Calculated properties

Formula & Space group & System & Theory & Result \\
\hline
KLiSnS2 & C2/m & at 2 GPa & hybrid DFT (HSE06) & longest K–neighbour distance in the first coordination sphere 3.515 Å; volume change -10.79 % \\
Mn3FeCo2Ni2 & C222 & - & PET-OMat-S (machine-learned potential) & isotropic aggregate VS 3.460 km/s; Debye temperature from elastic constants 513.8 K \\